wurtzite GaN, antisite nitrogen on the gallium sublattice, charge +3, Cs symmetry, local vibrational mode: the 2nd highest of 6 by r²SCAN => share of the mode's kinetic energy (on the defect's N) 0.68, share of the mode's kinetic energy (on an N 1.31 Å from the defect's N) 0.17, share of the mode's kinetic energy (on an N 1.40 Å from the defect's N, the higher in share of 2 such) 0.05, share of the mode's kinetic energy (on an N 1.40 Å from the defect's N, the lower in share of 2 such) 0.04, angle of the motion from the c axis (for the defect's N) 90 degrees
quartz-type GeO2, phosphorus-for-germanium substitution adjacent to a nitrogen-for-oxygen substitution, charge 0, C1 symmetry, local vibrational mode: the 6th highest of 7, in a phonon gap by r²SCAN => share of the mode's kinetic energy (on an O 1.58 Å from the defect's P, the highest in share of 3 such) 0.23, share of the mode's kinetic energy (on an O 1.58 Å from the defect's P, the 2nd highest in share of 3 such) 0.19, share of the mode's kinetic energy (on the defect's N) 0.15, share of the mode's kinetic energy (on the defect's P) 0.12, share of the mode's kinetic energy (on an O 1.58 Å from the defect's P, the 3rd highest in share of 3 such) 0.12
4H-SiC, vanadium-for-silicon substitution adjacent to antisite carbon on the silicon sublattice, 4H polytype, charge +1, Cs symmetry, local vibrational mode: the 3rd highest of 6 found about its light atoms, in a phonon gap by r²SCAN (remark: the defect has a further local mode, which wasn't calculated) => share of the mode's kinetic energy (on a C 1.68 Å from the defect's C) 0.25, share of the mode's kinetic energy (on a C 1.67 Å from the defect's C, the higher in share of 2 such) 0.11, share of the mode's kinetic energy (on the defect's C) 0.10, share of the mode's kinetic energy (on a C 1.66 Å from the defect's C) 0.09, share of the mode's kinetic energy (on a nearby C, the higher in share of 2 such) 0.07, share of the mode's kinetic energy (on a C 1.67 Å from the defect's C, the lower in share of 2 such) 0.06
monoclinic HfO2 (space group P21/c), Si on Hf's site next to W on Hf's site, charge 0, C1 symmetry, local vibrational mode: the highest of 2, mainly a stretch of O-Si by r²SCAN => share of the mode's kinetic energy (on an O 1.65 Å from the defect's Si) 0.74, share of the mode's kinetic energy (on the defect's Si) 0.17, share of the mode's kinetic energy (on an O 1.72 Å from the defect's Si) 0.04
ZB InP, oxygen-for-phosphorus substitution adjacent to a nitrogen-for-phosphorus substitution, charge +1, Cs symmetry, local vibrational mode: the 5th highest of 6, shared by the defect's N and O by r²SCAN (remark: the structure may be metastable in r2SCAN) => share of the mode's kinetic energy (on the defect's O) 0.60, share of the mode's kinetic energy (on the defect's N) 0.33, angle of the motion from a ⟨111⟩ direction (for the defect's O) 22 degrees
wurtzite ZnO (space group P63mc), S on O's site next to a vacancy of Zn, charge -2, Cs symmetry, local vibrational mode: the 3rd highest of 4 found about its light atoms, mainly a stretch of Zn-S, in a phonon gap by r²SCAN => share of the mode's kinetic energy (on the defect's S) 0.40, share of the mode's kinetic energy (on a Zn 2.26 Å from the defect's S) 0.17, share of the mode's kinetic energy (on a nearby O) 0.06, share of the mode's kinetic energy (on a nearby Zn, the highest in share of 4 such) 0.04, share of the mode's kinetic energy (on a nearby Zn, the 2nd highest in share of 4 such) 0.03, share of the mode's kinetic energy (on a nearby Zn, the 3rd highest in share of 4 such) 0.03